| Crystal | Space group | Case | Method | Remark | Result |
|---|---|---|---|---|---|
| Ba3Zn3(TeO6)(PO4)2 | P321 | - | r2SCAN | - | refractive index for light polarized perpendicular to the c axis 1.767; refractive index for light polarized along the c axis 1.784 |
| AlFeRuV | F4̄3m | - | r2SCAN with spin–orbit coupling | The undoped crystal's own electrons and holes change the coefficient by 10 μV/K or more up to 10²⁰ per cm³ at 300 K, up to 10²¹ at 600 K and up to 10²¹ at 900 K, and the second set's often at heavier doping and lower temperature too. Those values, of which some even have their sign reversed, hang on the overlap, and on giving electrons and holes the same relaxation time. HSE06 gives these bands a gap of 0.71 eV | ni at 300 K 1.7e+20 cm^-3; ni at 600 K 2.3e+20 cm^-3; ni at 900 K 3.3e+20 cm^-3 |
| CdCu₂Se₃SnTe | Cm | at 300 K | r2SCAN+rVV10 | - | lattice thermal conductivity along the a axis within a single 100 nm grain 2.2 W/m·K; intragranular κ_lat along the b axis (grain size 100 nm) 2.2 W/m·K; phonon thermal conductivity in the c direction inside one 100 nm grain 1.8 W/m·K |
| ClDyO₃Ti | C2/m | - | r2SCAN | - | static relative permittivity 19.7 |